Formula	Space group	Method	ΔE_f [eV per atom]
hexagonal CaSiSr	P-62m, no. 189	r2SCAN	-0.51
Mn2FeAl	Imm2	r2SCAN	-0.16
tetragonal Al2InMg5	I4/mcm, no. 140	r2SCAN	0.02
cubic MgNiRhZn	F-43m, no. 216	r2SCAN	-0.35
rhombohedral BrHN2Sr4	R-3m, no. 166	r2SCAN	-1.14
orthorhombic Al2CeEuO6	Imm2, no. 44	r2SCAN	-3.47
orthorhombic Ag4Au8Ga	Pmm2, no. 25	r2SCAN	-0.04
tetragonal N3Sn4Sr12	P4/mmm, no. 123	r2SCAN	-0.75
tetragonal BaBi2Zn	I4/mmm, no. 139	r2SCAN+rVV10	-0.62
monoclinic KO8Os2Tl	C2/m, no. 12	r2SCAN	-1.15
trigonal Br2SSr2	P-3m1, no. 164	r2SCAN+rVV10	-2.40
tetragonal Ba4Pd2Pt	I-42d, no. 122	r2SCAN	-0.61
InSn5	Cmmm	r2SCAN	0.20
monoclinic Br6Cs5Ga	C2/m, no. 12	r2SCAN+rVV10	-1.74
Rb2KLaCl6	P21/c	r2SCAN+rVV10	-2.52
Y6Co2Te	Immm	r2SCAN	-0.32
tetragonal GeNi2Zr2	P4/mbm, no. 127	r2SCAN	-0.57
orthorhombic Al2Ni3Pt3	Pmmm, no. 47	r2SCAN	-0.64
RbMn5S8	P1	r2SCAN	-1.00
monoclinic Br2Cu3F6Sn	C2/m, no. 12	r2SCAN	-1.65
tetragonal Br6Cs2CuMn	P4/nmm, no. 129	r2SCAN+U+rVV10	-1.36
monoclinic ClLa4P2Se	P2/m, no. 10	r2SCAN+rVV10	-2.07
monoclinic AuBa3Sn3	C2/m, no. 12	r2SCAN	-0.80
trigonal GdK2Nb2O8Rb	P-3m1, no. 164	r2SCAN	-2.82